Simulation summary

- uncovered (111) face of rhodium, band of the Mo-O stretch of O bonded to Mo and Rh (one mode per cell) at the reacting site after the step MoO2Cl* → MoO2* + Cl* (earlier: MoO2Cl2 dissociates at its bond to Cl), simulation cell of 1.0 nm²: PBEsol (remark: such values missed their lab check in r2SCAN+rVV10; the product may have lower forms) harmonic vibrational wavenumber ν̃ 767 cm^-1
- aluminum nitride (AlN), nearest-neighbor Ge_Al–Ti_Al pair, charge -1, spin 1/2, about Cs symmetry, nucleus: Al with 4 N at 1.80 to 1.91 Å, 3.05 Å from the atom with the most spin, mean of 2 alike: DD-PBE0 on HSE06 geometries (remark: the isotropic part lacks core polarization) isotropic ²⁷Al HFCC -1.66 MHz, ²⁷Al anisotropic hyperfine constant b (A∥ = a + 2b) 0.57 MHz
- monoclinic hafnium oxide, Rh_Hf defect, charge +1, spin 1, about C1 symmetry, nucleus: O with 1 Rh at 2.03 Å and 3 Hf at 2.17 to 2.30 Å, 2.03 Å from the atom with the most spin: r2SCAN on HSE06 geometries (remark: in a test radical the isotropic part was over 25% off the all-electron value) ¹⁷O isotropic hyperfine coupling constant -1.87 MHz, anisotropic ¹⁷O hyperfine coupling constant b (A∥ = a + 2b) 2.52 MHz
- AbC BcA parallel bilayer of CdI₂-structured PbBr₂, stacking order: bottom → top, anions: uppercase: rev-vdW-DF2 (remark: not checked against measurements; sensitive to the choice of valence shells) relative energy with respect to AbC AbC stacking 1.87 meV per unit cell, interlayer separation measured between the facing planes of atoms 2.984 Å